Calculated properties

## MnSnSe<sub>4</sub> (P2/m), free-standing 2D crystal, layer number N = 1
r2SCAN results
remark: doubtful: it includes the strain energy of another functional's geometry
ΔE<sub>f</sub>: -0.50 eV per atom